Simulation summary

With optB88-vdW, we obtain for Ca2Br7Cl (P1) (remark: doubtful) an electron effective mass m* of 0.72 m_e.

Calculations on AcLuTe₃ (Cmcm, #63) with r2SCAN+rVV10 yield an electron effective mass m* of 0.46 m_e.

With HSE06+D3(BJ), we obtain for BiSbSSe2 (P3m1) an electron effective mass m* of 0.14 m_e.

Calculations on Sr4PBiO (I4mm) with r2SCAN+D3(BJ) yield an electron effective mass m* of 0.27 m_e.

Calculations on Ba2CaPbSe4 (P2/m) with GGA-PBEsol (remark: doubtful) yield an electron effective mass m* of 0.44 m_e.

Calculations on ordered Mg₀.₈Zn₀.₂Te (I4̄m2, #119) with HSE yield an electron effective mass m* of 0.18 m_e.

With HSEsol, we obtain for ordered Na₀.₅Li₀.₅CuBr₂ (I222, #23) (remark: doubtful: it relaxed to a cell whose proportions differ from the given one's by over 8%) an electron effective mass m* of 0.49 m_e.

Calculations on Hf₂PtS₄Se₂ (P3m1, #156) with HSE06+D3(BJ) yield an electron effective mass m* of 0.58 m_e.

With r²SCAN, we obtain for N₂ScY (Pmmn, #59) (remark: doubtful) an electron effective mass m* of 0.22 m_e.

With mBJ, we obtain for CsPbIrH6 (P3m1) an electron effective mass m* of 1.05 m_e.

Calculations on NaO₂Sb (C2/c, #15) with optB88-vdW yield an electron effective mass m* of 0.43 m_e.

Calculations on BaN₂Nb₂O₄Pb (I4mm, #107) with BLYP (remark: doubtful) yield an electron effective mass m* of 0.60 m_e.